DFT results

formula	space group	system	lab value	method	result
RbBaAs	F-43m	-	-	HSE06	calculated band gap 1.38 eV
LaYAl<sub>2</sub>O<sub>6</sub>	Imm2	-	-	r2SCAN	calculated least direct gap 4.67 eV
Cs<sub>3</sub>MgInSn<sub>3</sub>	P2<sub>1</sub>/m	NSP calculation	-	r2SCAN	energy of formation -0.34 eV/atom
CuGaAlPN<sub>4</sub>	Pc	-	-	r2SCAN	energy of formation -0.74 eV/atom
SiB20P20	I41md	-	-	r2SCAN	bulk modulus 167 GPa
ZnCrO<sub>3</sub>	P-1	double counting: following, kelvin: 600	-	PBEsol+DMFT at 600 K, paramagnetic	gap of the paramagnet by DMFT 0.0 eV; mass enhancement by DMFT 4.30; electronic heat capacity coefficient γ by DMFT, per formula unit 52.1 mJ/(mol K²); paramagnet's largest lasting local moment along one axis by DMFT 2.00 μB; largest instantaneous local moment along one axis by DMFT 2.34 μB
ScTi<sub>4</sub>N<sub>5</sub>	C2/m	-	-	r2SCAN	density 5.11 g/cm³; cohesive energy 6.59 eV/atom; states at Fermi level 0.314 per eV per atom
Li<sub>2</sub>Y<sub>2</sub>Sn<sub>2</sub>Mo<sub>9</sub>O<sub>24</sub>	R3m	-	-	r2SCAN+rVV10	volume 12.5 Å³/atom
MnIr<sub>4</sub>Ga	P-3m1	-	-	r2SCAN	largest atomic moment 3.41 μB; magnetisation 0.00 T; size of the spin polarisation at Fermi level 0.00 %; lead of parallel spins over the best other order -208 meV per magnetic atom
Y2ZrN2S2	P21/m	-	-	r2SCAN+rVV10	volume 18.3 Å³/atom
RuNbO<sub>5</sub>	P4/nmm	-	-	r2SCAN+rVV10	energy of formation -1.72 eV/atom
Ta<sub>3</sub>BC<sub>2</sub> (001) surface	Pmmm	-	-	r2SCAN	surface energy 1.74 J/m2
ZrNbMoN<sub>5</sub>	P-1	NSP calculation	-	r2SCAN	volume 13.3 Å³/atom
CeVSe<sub>3</sub>	Cmcm	-	-	r2SCAN	volume 22.8 Å³/atom
VCr3MnSn	P3m1	-	-	r2SCAN	largest atomic moment 3.61 μB; magnetisation 0.26 T; size of the spin polarisation at Fermi level 2 %
NaFeGa<sub>4</sub>O<sub>8</sub>	P2/m	-	-	LDA+U	twist of the spin spiral, by the generalised Bloch theorem 443 ° per nm
HfTi2Co4Sn2Sb	Imm2	(121) surface	-	PBEsol	surface energy 1.99 J/m2
SrV<sub>2</sub>O<sub>4</sub>Se<sub>2</sub>	P1	-	-	r2SCAN	volume 16.3 Å³/atom
HfCo<sub>2</sub>	P6<sub>3</sub>/mmc	-	-	r2SCAN	largest atomic moment 1.54 μB; magnetisation 0.65 T; size of the spin polarisation at Fermi level 48 %; lead of parallel spins over the best other order 11 meV per magnetic atom
Mo2TcB2	P4/mbm	-	-	r2SCAN	volume 11.1 Å³/atom
Ir<sub>4</sub>O<sub>7</sub>	Imma	NSP calculation	-	r2SCAN	volume 10.9 Å³/atom
Li8RhS6	R-3	-	-	r2SCAN	shear modulus 26 GPa; Young's modulus 66 GPa
YInW<sub>2</sub>N<sub>6</sub>	Pbca	-	-	r2SCAN	density 7.56 g/cm³; energy above competing phases 45 meV/atom; cohesive energy 5.85 eV/atom
Be<sub>2</sub>Si	Fm-3m	-	-	r2SCAN+rVV10	net moment 0.00 μB/atom
Tl6Ba6Hf4IrTa7O36	P-3m1	-	-	HSE06	calculated least direct gap 2.97 eV
ZnGeSiO<sub>5</sub>	C2/c	-	-	r2SCAN	volume 10.6 Å³/atom
Lu<sub>3</sub>Sc<sub>3</sub>V<sub>6</sub>Ge<sub>5</sub>Si	Imm2	-	-	r2SCAN	shear modulus 61 GPa; Young's modulus 152 GPa
PdAu2	Immm	-	-	MS2	shear modulus 44 GPa; Young's modulus 123 GPa
Sn3SbAs	P-3m1	-	-	r2SCAN+rVV10	energy of formation 0.04 eV/atom
WSi<sub>3</sub>	P2<sub>1</sub>/m	-	-	r2SCAN	density 7.38 g/cm³; energy above competing phases 117 meV/atom; cohesive energy 5.61 eV/atom; states at Fermi level 0.25 per eV per atom
CaCN<sub>2</sub>	R-3m	-	density = 2.29 g/cm³ (given as specific gravity)	r2SCAN	density 2.30 g/cm³; energy above competing phases -453 meV/atom; cohesive energy 5.84 eV/atom
Co3In4Ga3	Im-3m	-	-	r2SCAN	bulk modulus 88 GPa